At the Boltzmann equation in the hybrid HSE06 level, Ge<sub>3</sub>TeSe<sub>2</sub> (space group P3m1) (temperature: 300) shows an average κ<sub>L</sub> at 300 K (HSE06, BTE) of 2.03 W m-1 K-1, a HSE06 Boltzmann-transport lattice thermal conductivity κ<sub>l</sub> along the poorest-conducting direction at 300 K of 1.12 W m-1 K-1, a κ<sub>L</sub> anisotropy (max/min) at 300 K from the HSE06 phonon BTE of 2.24, an average phonon broadening relative to mode frequency at 300 K from the BTE with the HSE06 hybrid functional of 3.30 % and a HSE06 BTE fraction of phonon thermal conductivity arising from intermode tunneling at 300 K of 10.23 %. At the Boltzmann equation in the hybrid HSE06 level, Y5Bi2O6F9 (space group C2) (temperature: 300) shows an average κ<sub>L</sub> at 300 K (HSE06, BTE) of 1.45 W m-1 K-1, a mean fractional phonon linewidth ⟨Γ/ω⟩ at T = 300 K from HSE06 of 5.5 % and an off-diagonal share of the phonon thermal conductivity at 300 K calculated with HSE06 of 53 %. At the Boltzmann equation in the hybrid HSE06 level, GeSi8As7 (space group P2/m) (temperature: 300) shows an average κ<sub>L</sub> at 300 K (HSE06, BTE) of 24.24 W m-1 K-1, a HSE06 Boltzmann-transport lattice thermal conductivity κ<sub>l</sub> along the poorest-conducting direction at 300 K of 2.43 W m-1 K-1, a κ<sub>L</sub> anisotropy (max/min) at 300 K from the HSE06 phonon BTE of 21.03, an average phonon broadening relative to mode frequency at 300 K from the BTE with the HSE06 hybrid functional of 0.34 % and a HSE06 BTE fraction of phonon thermal conductivity arising from intermode tunneling at 300 K of 0.46 %. At the Boltzmann equation in the hybrid HSE06 level, zinc-blende GaN (space group F-43m) (temperature: 300, grain: 2) shows an average κ<sub>L</sub> at 300 K (HSE06, BTE) of 226.42 W m-1 K-1, a HSE06 Boltzmann-transport lattice thermal conductivity κ<sub>l</sub> along the poorest-conducting direction at 300 K of 226.42 W m-1 K-1, a κ<sub>L</sub> anisotropy (max/min) at 300 K from the HSE06 phonon BTE of 1.00, an average phonon broadening relative to mode frequency at 300 K from the BTE with the HSE06 hybrid functional of 0.16 %, a HSE06 BTE fraction of phonon thermal conductivity arising from intermode tunneling at 300 K of 0.59 % and a HSE06 mean phonon thermal conductivity κ<sub>ph</sub> from the Boltzmann transport equation at 300 K and 2 nm grain size of 3.34 W m-1 K-1. When GaN (P63mc) is measured, the thermal conductivity is 200 W/(m K) (300 K). At the Boltzmann equation in the hybrid HSE06 level, GePS (space group Pnma) (temperature: 300) shows an average κ<sub>L</sub> at 300 K (HSE06, BTE) of 11.22 W m-1 K-1, a phonon thermal conductivity κ<sub>ph</sub> at 300 K in the direction of poorest heat conduction, calculated with HSE06 of 2.84 W m-1 K-1, a lattice thermal conductivity anisotropy κ<sub>max</sub>/κ<sub>min</sub> at 300 K (HSE06) of 8.6, a mean fractional phonon linewidth ⟨Γ/ω⟩ at T = 300 K from HSE06 of 0.6 % and a HSE06 BTE fraction of phonon thermal conductivity arising from intermode tunneling at 300 K of 1.17 %. According to Boltzmann equation in the hybrid HSE06, NiPtO3 (space group R3c) (temperature: 300) (remark: without scattering by spins) has an average κ<sub>L</sub> at 300 K (HSE06, BTE) of 44.54 W m-1 K-1, a HSE06 Boltzmann-transport lattice thermal conductivity κ<sub>l</sub> along the poorest-conducting direction at 300 K of 42.89 W m-1 K-1 and a κ<sub>L</sub> anisotropy (max/min) at 300 K from the HSE06 phonon BTE of 1.12. According to Boltzmann equation in the hybrid HSE06, CuBe2BS4 (space group I-4) (temperature: 300) has an average κ<sub>L</sub> at 300 K (HSE06, BTE) of 23.00 W m-1 K-1, a HSE06 Boltzmann-transport lattice thermal conductivity κ<sub>l</sub> along the poorest-conducting direction at 300 K of 21.40 W m-1 K-1, a κ<sub>L</sub> anisotropy (max/min) at 300 K from the HSE06 phonon BTE of 1.11, an average phonon broadening relative to mode frequency at 300 K from the BTE with the HSE06 hybrid functional of 0.76 % and a HSE06 BTE fraction of phonon thermal conductivity arising from intermode tunneling at 300 K of 0.58 %. At the Boltzmann equation in the hybrid HSE06 level, GeSi<sub>2</sub>N<sub>4</sub> (space group P2<sub>1</sub>/m) (temperature: 300) shows an average κ<sub>L</sub> at 300 K (HSE06, BTE) of 102.94 W m-1 K-1, a phonon thermal conductivity κ<sub>ph</sub> at 300 K in the direction of poorest heat conduction, calculated with HSE06 of 62.4 W m-1 K-1, a κ<sub>L</sub> anisotropy (max/min) at 300 K from the HSE06 phonon BTE of 2.73, an average phonon broadening relative to mode frequency at 300 K from the BTE with the HSE06 hybrid functional of 0.20 % and a HSE06 BTE fraction of phonon thermal conductivity arising from intermode tunneling at 300 K of 0.00 %.